{"compound": "alpha-MnSe", "system": "transition: Néel", "experiment": "Néel temperature = 150 K (NaCl type, approximate value)", "method": "r2SCAN linear response, Monte Carlo", "Néel temperature by linear response [K]": 129}